Simulation summary

| crystal | space group | case | theory | remark | result |
|---|---|---|---|---|---|
| HfZrO4 | Pc | nitrogen at the oxygen position next to tungsten at the hafnium position, polar orthorhombic phase, Hf and Zr in alternate (001) planes, charge -1, spin 1, on the O site with 2 Hf and 2 Zr at a mean 2.19 Å, about C1 symmetry, nucleus: Hf with 7 O at 2.05 to 2.27 Å, 3.53 Å from the atom with the most spin | HSE | - | Voronoi atomic spin population ρ 0.003 electrons; integrated d spin density inside the atomic PAW sphere 0.002 electrons |
| GaAs | - | silicon at the gallium position next to a gallium vacancy, charge -1, spin 1/2, about C1 symmetry, nucleus: As with 3 Ga at 2.45 Å, with the most spin | HSE | - | Voronoi atomic spin population ρ 0.455 electrons; s-orbital spin population in the atom's PAW sphere 0.023 electrons; Np↑ − Np↓ in the atom's PAW sphere 0.228 electrons; integrated d spin density inside the atomic PAW sphere -0.001 electrons |
| Si2N2O | Cmc21 | vanadium (V, which isn't a vacancy) on Si's site, charge -1, spin 1, about C1 symmetry, nucleus: Si with 1 O at 1.63 Å and 3 N at 1.67 to 1.74 Å, 3.0 Å from the atom with the most spin | PBEsol on HSE06 geometries | - | Voronoi atomic spin population ρ 0.012 electrons |
| C | Fd-3m | NV center, charge 0, spin 1/2, about Cs symmetry, nucleus: C with 3 C at 1.49 to 1.51 Å, with the most spin, mean of 2 alike | r2SCAN on HSE06 geometries | may be spin-contaminated | Voronoi atomic spin population ρ 0.634 electrons |
| monoclinic HfO2 | P21/c | technetium at the hafnium position, charge +2, spin 1/2, about C1 symmetry, nucleus: Tc with 7 O at 1.82 to 2.27 Å, part of the defect and with the most spin | r2SCAN on HSE06 geometries | - | Voronoi atomic spin population ρ 0.791 electrons |
| bixbyite In2O3 | Ia-3 | Al on In's site next to Zn on In's site, charge 0, spin 1/2, on the In site with 6 O at a mean 2.18 Å and the In site with 6 O at a mean 2.19 Å, about C1 symmetry, nucleus: In with 6 O at 2.13 to 2.27 Å, 4.89 Å from the atom with the most spin | PBEsol on HSE06 geometries | a lower, rearranged state exists | Voronoi atomic spin population ρ 0.001 electrons |
| 3C-SiC | F-43m | Mg on Si's site, 3C polytype, charge +1, spin 3/2, about Td symmetry, nucleus: Si with 4 C at 1.88 to 1.89 Å, 3.42 Å from the atom with the most spin, mean of 12 alike | PBEsol on HSE06 geometries | - | Voronoi atomic spin population ρ 0.000 electrons |
| diamond cubic Si | Fd-3m | Au on Si's site next to interstitial Li, charge 0, spin 1, about C3v symmetry, nucleus: Au with 4 Si at 2.36 to 2.45 Å and 1 Li at 2.48 Å, part of the defect and with the most spin | r2SCAN on HSE06 geometries | the ground state is unsure | Voronoi atomic spin population ρ 0.330 electrons |
| rutile SnO2 | P42/mnm | aluminum at the tin position next to gallium at the tin position, charge -1, spin 1/2, about Cs symmetry, nucleus: Sn with 6 O at 2.04 to 2.11 Å, 3.6 Å from the atom with the most spin | r2SCAN on HSE06 geometries | - | Voronoi atomic spin population ρ -0.001 electrons |
| Ge | - | germanium vacancy next to hydrogen at an interstitial site, at the measured lattice, charge 0, spin 1/2, about Cs symmetry, nucleus: Ge with 4 Ge at 2.44 to 2.49 Å, 5.89 Å from the atom with the most spin, mean of 2 alike | DD-PBE0 on HSE06 geometries | probably depends on the cell's size; sensitive to the k-mesh | Voronoi atomic spin population ρ 0.033 electrons |
| monoclinic ZrO2 | P21/c | chlorine at the oxygen position next to a native oxygen interstitial, charge -2, spin 1/2, on the O site with 3 Zr at a mean 2.09 Å, about C1 symmetry, nucleus: Zr with 6 O at 2.11 to 2.28 Å and 1 Cl at 2.48 Å, with the most spin | HSE | - | Voronoi atomic spin population ρ 0.426 electrons; s-orbital spin population in the atom's PAW sphere 0.034 electrons; Np↑ − Np↓ in the atom's PAW sphere -0.001 electrons; integrated d spin density inside the atomic PAW sphere 0.317 electrons; f-orbital spin population in the atom's PAW sphere 0.001 electrons |
| wurtzite AlN | P63mc | Ga on Al's site next to Hf on Al's site, charge 0, spin 1/2, about C1 symmetry, nucleus: Hf with 5 N at 2.02 to 2.94 Å, part of the defect and with the most spin | PBEsol on HSE06 geometries | - | Voronoi atomic spin population ρ 0.263 electrons |
| α-Al2O3 | - | hafnium at the aluminum position next to an oxygen vacancy, charge 0, spin 1/2, about C1 symmetry, nucleus: Hf with 5 O at 2.02 to 2.34 Å, part of the defect and with the most spin | HSE | - | Voronoi atomic spin population ρ 0.527 electrons; s-orbital spin population in the atom's PAW sphere 0.004 electrons; Np↑ − Np↓ in the atom's PAW sphere 0.011 electrons; integrated d spin density inside the atomic PAW sphere 0.433 electrons |
| GaP | - | osmium at the gallium position, charge 0, spin 1/2, about C3v symmetry, nucleus: P with 1 Os at 2.27 Å and 3 Ga at 2.37 to 2.40 Å, 2.27 Å from the atom with the most spin, mean of 3 alike | HSE | - | Voronoi atomic spin population ρ 0.036 electrons; s-orbital spin population in the atom's PAW sphere -0.001 electrons; Np↑ − Np↓ in the atom's PAW sphere -0.003 electrons; integrated d spin density inside the atomic PAW sphere 0.010 electrons |
| InP | - | indium vacancy next to hydrogen at an interstitial site, charge -1, spin 1/2, about Cs symmetry, nucleus: In with 4 P at 2.54 to 2.57 Å, 2.56 Å from the atom with the most spin, mean of 2 alike | HSE | - | Voronoi atomic spin population ρ 0.004 electrons; s-orbital spin population in the atom's PAW sphere -0.004 electrons; Np↑ − Np↓ in the atom's PAW sphere -0.004 electrons; integrated d spin density inside the atomic PAW sphere 0.010 electrons |
| β-Si3N4 | P63/m | vanadium (V, which isn't a vacancy) on Si's site, charge -2, spin 3/2, about Cs symmetry, nucleus: Si with 4 N at 1.63 to 1.76 Å, 2.95 Å from the atom with the most spin, mean of 2 alike | HSE | - | Voronoi atomic spin population ρ 0.040 electrons; s-orbital spin population in the atom's PAW sphere 0.002 electrons; Np↑ − Np↓ in the atom's PAW sphere 0.009 electrons; integrated d spin density inside the atomic PAW sphere 0.009 electrons |
| hexagonal La2O3 | - | silicon at the lanthanum position next to strontium at the lanthanum position, charge +1, spin 1/2, about C1 symmetry, nucleus: La with 7 O at 2.33 to 2.69 Å, 2.61 Å from the atom with the most spin | HSE | a lower, rearranged state exists | Voronoi atomic spin population ρ 0.014 electrons; s-orbital spin population in the atom's PAW sphere 0.001 electrons; Np↑ − Np↓ in the atom's PAW sphere 0.012 electrons; integrated d spin density inside the atomic PAW sphere -0.002 electrons; f-orbital spin population in the atom's PAW sphere 0.003 electrons |
| zircon (ZrSiO4) | - | fluorine at the oxygen position next to nitrogen at the oxygen position, charge +1, spin 1/2, about Cs symmetry, nucleus: Si with 3 O at 1.62 to 1.63 Å and 1 N at 1.74 Å, 1.74 Å from the atom with the most spin | PBEsol on HSE06 geometries | - | Voronoi atomic spin population ρ 0.013 electrons |
| α-quartz SiO2 | - | hafnium at the silicon position next to copper at an interstitial site, charge 0, spin 1/2, about C1 symmetry, nucleus: Cu with 2 O at 2.14 to 2.17 Å and 1 Hf at 2.61 Å, part of the defect and with the most spin | HSE | this charge is never the stable one | Voronoi atomic spin population ρ 0.443 electrons; s-orbital spin population in the atom's PAW sphere 0.160 electrons; Np↑ − Np↓ in the atom's PAW sphere 0.025 electrons; integrated d spin density inside the atomic PAW sphere -0.058 electrons |
| zinc-blende SiGe | - | cadmium at the silicon position, an ordered alloy, charge -1, spin 1/2, about Cs symmetry, nucleus: Ge with 4 Si at 2.40 to 2.41 Å, 3.79 Å from the atom with the most spin, mean of 2 alike | DD-PBE0 on HSE06 geometries | sensitive to the k-mesh | Voronoi atomic spin population ρ 0.031 electrons |
| rutile TiO2 | - | technetium at the titanium position, charge +2, spin 1/2, about C2 symmetry, nucleus: Ti with 6 O at 1.87 to 2.04 Å, 3.04 Å from the atom with the most spin, mean of 2 alike | DD-PBE0 on HSE06 geometries | - | Voronoi atomic spin population ρ 0.010 electrons |